La$_{2}$Ru$_{2}$Al (C2/c) was studied in r²SCAN, where its B$_{0}$ equals 84 GPa.

Within r²SCAN+rVV10, Ca$_{5}$As$_{4}$ (Cmce) is found to have a B$_{0}$ of 52 GPa.

Y$_{2}$PdSi (Amm2) was studied in r²SCAN, where its B$_{0}$ equals 87 GPa.

Within r²SCAN, Rh$_{3}$Al$_{4}$ (R-3m) is found to have a B$_{0}$ of 173 GPa.